Computed values

PBEsol on rescaled r²SCAN geometries gives S at a vacancy trap on the Co sublattice of cubic cobalt monoaluminide (space group Pm-3m, No. 221) (remark: not checked against measurements; run without spin, though r2SCAN would give the crystal moments; the small cell strains the interstitial, raising its energy) a log₁₀ cv for 50% S trapping at 100 °C (cv in vacancies per host atom) of -46.4, a log₁₀ cv for 50% S trapping at 400 °C (cv in vacancies per host atom) of -25.8 and a log₁₀ cv for 50% S trapping at 800 °C (cv in vacancies per host atom) of -16.4.
r²SCAN gives one sulfur atom captured by a single vacancy in cubic copper (space group Fm-3m, No. 225) (remark: not checked against measurements) a log₁₀ cv for 50% S trapping at 100 °C (cv in vacancies per host atom) of -44.0, a log₁₀ cv for 50% S trapping at 400 °C (cv in vacancies per host atom) of -24.9 and a log₁₀ cv for 50% S trapping at 800 °C (cv in vacancies per host atom) of -16.0.
r²SCAN gives S at a vacancy trap on the Ti sublattice of orthorhombic titanium disilicide (space group Fddd, No. 70) (remark: not checked against measurements) a log₁₀ cv for 50% S trapping at 100 °C (cv in vacancies per host atom) of -30.6, a log₁₀ cv for 50% S trapping at 400 °C (cv in vacancies per host atom) of -17.4 and a log₁₀ cv for 50% S trapping at 800 °C (cv in vacancies per host atom) of -11.2.
r²SCAN predicts that one sulfur atom captured by a single vacancy in cubic metallic rhodium (space group Fm-3m, No. 225) (remark: not checked against measurements) has a log₁₀ cv for 50% S trapping at 100 °C (cv in vacancies per host atom) of -38.9, a log₁₀ cv for 50% S trapping at 400 °C (cv in vacancies per host atom) of -22.4 and a log₁₀ cv for 50% S trapping at 800 °C (cv in vacancies per host atom) of -14.8.